Computed values

Formula; Space group; Case; Method; Remark; Surface energy [J/m2]
Nb4NiGe; P4/mcc; (110) surface, no spin; DFT (r2SCAN); -; 2.66
W2Si; I4/mcm; (101) surface; r2SCAN+rVV10; -; 2.98
cubic Sc2RuIn; Fm-3m, No. 225; (111) face; DFT (r2SCAN); -; 1.46
orthorhombic ZrRhCu; Cmcm, No. 63; (001) face; DFT (r2SCAN); -; 1.89
monoclinic Cu2ZnSiSe2S2; C2, No. 5; (210) face; r2SCAN+rVV10; -; 0.67
Cd5SeS4; R3m; (11-20) surface; r2SCAN+rVV10; -; 0.55
orthorhombic Ra2Sn; Pnma, No. 62; (101) face; DFT (r2SCAN); may be polar; 0.50
Ba4Bi2O; I4mm; (112) surface; r2SCAN+rVV10; -; 0.64
monoclinic Ti2Mo2C3; C2/m, No. 12; (31-1) face; DFT (r2SCAN); -; 1.99
monoclinic Sc3CO2; C2/c, No. 15; (110) face; DFT (r2SCAN); -; 1.72
monoclinic KSbP2S6; P2_1, No. 4; (001) face; DFT (r2SCAN); -; 0.18
tetragonal ordered HgSn0.5Si0.5P2; I-4, No. 82; (211) face; DFT (r2SCAN); -; 0.63
monoclinic Sc2Co3Si5; C2/c, No. 15; (11-1) face; DFT (r2SCAN); -; 1.77
tetragonal Ba2OTe; P4/nmm, No. 129; (001) face; r2SCAN+rVV10; -; 0.19
monoclinic Ca2Cu7Al3; P2/m, No. 10; (102) face; DFT (r2SCAN); -; 1.33
hexagonal Y2CTe; P6_3/mmc, No. 194; (10-12) face; r2SCAN+rVV10; -; 1.13